Simulation summary

GGA-PBEsol run on PbSe5Sn4 (space group I4/mmm), biaxially strained by -1.6% in the (001) plane finished: out-of-plane strain normal to (001) = 0.266 %
PBE0 run on GaHF2 (space group P4/mmm) finished: calculated band gap = 3.4 eV
GGA-PBEsol run on Cr2HfN6Zr3 (space group P-3m1) finished: magnetization M = 0.4 Bohr magnetons per atom
GGA-PBEsol run on MoN (space group P63mc) (remark: doubtful) finished: near-Fermi-level density of states (DOS, window half-width ≈ 0.2 eV) = 0.711 states/eV per atom, mean Fermi velocity ⟨vF⟩ = 3.770 10⁵ m/s
GGA-PBEsol run on OsSbSe (space group P21/c), biaxially strained by +1.6% in the (001) plane (remark: doubtful) finished: electron band mass = 0.60 m_0
optB88-vdW run on Ag3Cl4Li (space group P-43m) finished: electron band mass = 0.38 m_0
PET-OMat-S (machine-learned potential) run on Nb3TaW4 (space group Cmmm), applied [001]–[010] shear of +6.75% finished: E_strained − E_unstrained = 21.44 meV per atom, σ_shear = 6.167 GPa
GGA-PBE run on MoSi2-type Hf2Cu (space group I4/mmm) (remark: without LO-TO splitting) finished: ω_max(Γ) = 161 1/cm
PET-OMat-S (machine-learned potential) run on BaBrPYb (space group R3m), uniaxially strained by -2.4% along [0001] (remark: doubtful: it relaxed to a cell whose proportions differ from the given one's by over 8%) finished: E_strained − E_unstrained = 1.450 meV per atom, uniaxial normal stress (compression negative) = -0.703 GPa
GGA-PBEsol run on A15 SnV3 (remark: doubtful: it includes the strain energy of another functional's geometry) finished: E_f = 0.0 eV atom⁻¹ [experimental value: formation enthalpy -66.9 kJ/mol (cubic, 298 K)]
GGA-PBEsol run on As2GaIn2P (space group Imm2) finished: E_f = -0.2 eV atom⁻¹
GFN1-xTB (tight binding) run on MoSe4W (space group P-6m2), +1.5% biaxial strain parallel to (0001), zero out-of-plane strain finished: min. optical phonon freq. at Γ (imag. as negative) = 17.75 1/cm